Calculations on the etch step (*O)Si(CH3)3 + H2O(g) → *OH + Si(CH3)3(OH)(g) (H2O breaking the last Si-O back bond) on α-cristobalite SiO2(101) with mixed OSiMe3/OH termination (2.4 and 2.4 nm⁻², respectively) (periodic surface cell, 1.63 nm² in area) with HSE06-D3(BJ)//r2SCAN+rVV10 (remark: r2SCAN+rVV10 missed its lab check on barriers; a higher saddle may lie on the way) yield an activation energy Ea, referenced to the adsorbed state of 1.86 eV, an energy of the transition state relative to the isolated reactants of 1.11 eV and a backward barrier from the adsorbed product state of 1.83 eV.
With r2SCAN+rVV10, we obtain for the etch step F2(g) → F (on a further Si and a further Si) + F (on the site's own Si), with the surface's Si-Si parted (the first reaction of F2 near the Si-Si back bond of (*Si)2SiF2; once the site has reacted with 1 HF) on (2×1)-reconstructed Si(100) carrying one H on every dimer atom (periodic surface cell, 1.18 nm² in area) (remark: this method missed its lab check on barriers; another bond may react more easily; no saddle was found) an activation energy referenced to the starting configuration of the path of 0.00 eV.
With ωB97M-V//r2SCAN+rVV10, we obtain for the ligand transfer Cl* + HCOOH → HCOO* + HCl, which hands HCOO to a top Hf atom (originally bonded to 4 O and 3 Cl) on Cl-covered monoclinic HfO2(-111), 9.2 Cl atoms/nm² (periodic surface cell, 1.31 nm² in area) (remark: r2SCAN+rVV10 missed its lab check on barriers; a lower path may exist; includes the strain of a crowded layer) an activation energy Ea, referenced to the adsorbed state of 1.39 eV and an energy of the transition state relative to the isolated reactants of 0.89 eV.
Calculations on the reaction Si-H* + Hf(NMe2)4 → Si-Hf(NMe2)3* + HNMe2 (Hf(NMe2)4 = tetrakis(dimethylamido)hafnium) on H-terminated Si0.5Ge0.5(100)-(2×1) (one H per dimer atom) (1.22 nm² of surface per supercell) with r2SCAN+rVV10 (remark: this method missed its lab check on barriers; a lower path may exist; one random arrangement of the alloy) yield an activation energy Ea referenced to the adsorbed state of 0.54 eV and an apparent barrier (transition state vs. separated reactants) of -0.15 eV.
With rev-vdW-DF2//r2SCAN+rVV10, we obtain for the reaction N-H* + Si(nPr)(OMe)3 → N-Si(nPr)(OMe)2* + MeOH (Si(nPr)(OMe)3 = trimethoxy(propyl)silane) on AlN(0001), with NH2 on three in four of the top Al atoms and NH3 on the rest (1.00 nm² cell) (remark: r2SCAN+rVV10 missed its lab check on barriers; a higher saddle may lie on the way; the polar slab has an unscreened field) an activation energy Ea referenced to the adsorbed state of 1.67 eV and an apparent barrier (transition state vs. separated reactants) of 0.94 eV.
With ωB97M-V//r2SCAN+rVV10, we obtain for the reaction Ge-H* + SiH3(NiPr2) → Ge-SiH3* + HNiPr2 (ligand exchange on a hydrogen-ended surface) on Ge(100)-(2×1)-H with singly H-terminated dimer atoms (slab model with a 1.28 nm² lateral cell) (remark: not checked against measurements) an Ea (relative to the adsorbed state) of 0.70 eV, an apparent activation energy (TS relative to the separated reactants) of 0.14 eV, a backward barrier from the adsorbed products of 0.56 eV and a ΔE‡_overall, largest rise from any state to a subsequent one, desorption step included of 0.73 eV.
Calculations on the reaction Mo(NMe2)4 → C8H23MoN4* + H* (by C-H scission; Mo(NMe2)4 = tetrakis(dimethylamido)molybdenum) at a full inhibitor layer of acetic acid (bound by AcOH → C2H3O* + O* + ½ H2; 3.9 per nm²) on clean Mo(110) (1.54 nm² of surface per supercell) with optB88-vdW//r2SCAN+rVV10 (remark: not checked against measurements; an unconfirmed saddle; the adsorbed precursor is ionized, so this holds only at about one per cell) yield an activation energy Ea referenced to the adsorbed state of 1.27 eV.
Calculations on the reaction Si2H6(g) → SiH3* + SiH3* (dissociative adsorption) at the two atoms of one dimer (bare Ge and bare Ge) on pseudomorphic Si0.75Ge0.25(001)-2×1 on the Si lattice (−1.0% strain), with co-adsorbed H on sites surrounding the reaction site (slab model with a 2.36 nm² lateral cell) with HSE06-D3(BJ)//r2SCAN+rVV10 (remark: r2SCAN+rVV10 missed its lab check on barriers; one random arrangement of the alloy) yield an Ea (relative to the adsorbed state) of 0.28 eV, an apparent activation energy (TS relative to the separated reactants) of -0.32 eV, a reverse activation energy of 2.10 eV and an energetic span of the reaction path (largest rise from any state to a later one) of 0.28 eV.
Calculations on the etch step (*N)2SnF2 + HCl(g) → (*N)SnClF2 + *NH (HCl breaking the Sn-N back bond; once the site has reacted with 1 HF; Sn in place of the reacting Si atom; the site also has a dative bond to *NH2) on β-phase Si3N4 (0001) surface functionalized with NH2 at 6.0 groups/nm² and NH at 6.0 groups/nm² (simulation box with 1.50 nm² in-plane area) with RPBE//r2SCAN+rVV10 (remark: r2SCAN+rVV10 missed its lab check on barriers; a higher saddle may lie on the way; a lower adsorbed state, with the proton already passed, may exist; a proton is already shared or passed in the adsorbed state) yield a forward barrier from the adsorbed state of 3.50 eV.
Calculations on the reaction C6H13S* → C6H12 + SH* at a full inhibitor layer of hexanethiol (bound by HexSH → C6H13S* + ½ H2; 6.1 per nm²) on bare W(110) (1.48 nm² cell) with RPBE//r2SCAN+rVV10 (remark: r2SCAN+rVV10 missed its lab check on layers' densities and losses; the reference surface relaxed to a lower form; the saddle may be that of another motion) yield an activation energy of 1.95 eV.
Calculations on the reaction (O)2AlEt* + H2O → (O)2Al(OH)* + C2H6 (co-reactant's ligand exchange; following O-H* + AlEt3 → O-AlEt2* + C2H6 and then O-H* + O-AlEt2* → (O)2AlEt* + C2H6; the grafted Al is bonded to one Al, two O and one OH of the surface) on hydroxylated α-Al2O3(0001), with 15.3 bridging OH per nm² (1.37 nm² cell) with HSE06-D3(BJ)//r2SCAN+rVV10 (remark: r2SCAN+rVV10 missed its lab check on barriers; a higher saddle may lie on the way; the saddle covers only a later part of the step) yield an Ea (relative to the adsorbed state) of 0.79 eV, an apparent activation energy (TS relative to the separated reactants) of 0.13 eV and a backward barrier from the adsorbed products of 1.37 eV.